Calculated properties

SrPt₂Al₄Sn (space group P4mm, #99) | DFT (PBE) | magnetic moment: 0.00 μB per atom
Ba2SiO4 (space group P21/m) | DFT (PBE) | magnetic moment: 0.00 μB per atom
BaLa₂Mo₂O₃N₄ (space group I4/mmm, #139) | r2SCAN+rVV10 | magnetic moment: 0.00 μB per atom
GdCr2B6 (space group Immm) | DFT (PBE) | magnetic moment: 0.72 μB per atom
SrAg₂GeSe₄ (space group I222, #23) | HSEsol | magnetic moment: 0.00 μB per atom
NiCoO₃ (space group R3, #146) | hybrid DFT (HSE06) | magnetic moment: 0.20 μB per atom
HfSiS (space group P4/nmm, #129) | DFT (PBE) | magnetic moment: 0.00 μB per atom
CoMnO₃(OH) (space group Pc, #7) | r2SCAN+U | magnetic moment: 0.00 μB per atom
YAg₂BiSe₄ (space group R3̄m, #166) | r2SCAN+rVV10 | magnetic moment: 0.00 μB per atom
Cs₂AgPS₄ (space group P2₁/m, #11) | r2SCAN+rVV10 | magnetic moment: 0.00 μB per atom
BaIn₂O₄ (space group Fd3̄m, #227) | DFT (r2SCAN) | magnetic moment: 0.00 μB per atom
UCoH (space group Cmcm) | DFT (r2SCAN) | magnetic moment: 0.00 μB per atom
Pd₃Zn₂Al (space group P4/mmm, #123) | DFT (r2SCAN) | magnetic moment: 0.00 μB per atom
Al(OH)₂F·2H₂O (space group Pnnm, #58) | r2SCAN+rVV10 | magnetic moment: 0.00 μB per atom
LiBC (space group P63/mmc) | hybrid DFT (HSE06) | magnetic moment: 0.00 μB per atom
Co₂MnIn (space group Fm3̄m, #225) | DFT (r2SCAN) (remark: the magnetic order is undecided) | magnetic moment: 0.00 μB per atom
θ-alumina (space group C2/m, #12) | r2SCAN0 | magnetic moment: 0.00 μB per atom
MgBeP₂O₇ (space group P1, #1) | hybrid DFT (HSE06) | magnetic moment: 0.00 μB per atom
KTi₂F₇ (space group P4/m, #83) | r2SCAN+U | magnetic moment: 0.00 μB per atom
LuW4N (space group I4/mmm) | DFT (r2SCAN) | magnetic moment: 0.00 μB per atom
elpasolite Cs₂NaLaI₆ | r2SCAN+rVV10 | magnetic moment: 0.00 μB per atom
KTlPb₂S₃ (space group Pm, #6) | DFT (r2SCAN) | magnetic moment: 0.00 μB per atom
AgMnTiI₆ (space group P312, #149) | r2SCAN+U+rVV10 (remark: the magnetic order is undecided) | magnetic moment: 0.67 μB per atom
Li3CaMg2N3 (space group R3m) | DFT (r2SCAN) | magnetic moment: 0.00 μB per atom
KLi₂MnF₆ (space group P3̄, #147) | r2SCAN+U (remark: the magnetic order is undecided) | magnetic moment: 0.40 μB per atom
Cr2SiB2 (space group P63/mmc) | DFT (r2SCAN) | magnetic moment: 0.00 μB per atom
Li₅Fe₃O₈ (space group P2/m, #10) | DFT (r2SCAN) | magnetic moment: 0.00 μB per atom
Zr₃BiN (space group Cmcm, #63) | DFT (r2SCAN) | magnetic moment: 0.00 μB per atom
Cs₂AgCuCl₆ (space group I4/mmm, #139) | HSEsol | magnetic moment: 0.00 μB per atom
NaCu2InI6 (space group Cm) | r2SCAN+rVV10 | magnetic moment: 0.00 μB per atom
BaNb₃O₆ (space group P4/mmm, #123) | DFT (r2SCAN) | magnetic moment: 0.00 μB per atom
half-Heusler LiCaAs | r2SCAN+rVV10 | magnetic moment: 0.00 μB per atom